Simulation summary

r2SCAN run on intermetallic Ti6Ru5Ir (Immm), (001) slab, 19.4 Å film finished: mean density of states in a window of roughly ±0.2 eV centred on EF = 0.479 states/eV per atom
PBEsol run on LiCaCoH6, (110) film, about 9 Å thick, with Br for the outermost H finished: mean density of states in a window of roughly ±0.2 eV centred on EF = 0.158 states/eV per atom
optPBE-vdW run on intermetallic Pd2Ni2AgIn5 (P3m1) finished: mean density of states in a window of roughly ±0.2 eV centred on EF = 0.433 states/eV per atom
rMS-RPBEl run on W2MoGe2Si4 (I4mm), (110) surface, 9.1 Å film finished: mean density of states in a window of roughly ±0.2 eV centred on EF = 0.533 states/eV per atom